Computed values

Task: estimate the DD-r2SCANH with spin-orbit coupling result for YGeAsO6 in P-31c, no. 163.
Answer: calculated band gap 7.44 eV

Task: estimate the r2SCAN+U result for CsBaCuO2 in Pnma, no. 62.
Answer: calculated band gap 2.20 eV

Task: estimate the r2SCAN result for Na2BiSbSe4 in P21/c, no. 14.
Answer: calculated band gap 1.23 eV

Q: What does HSE06 give for CuAlSi2As4 in P-42c, no. 112?
A: The calculated band gap is 0.78 eV.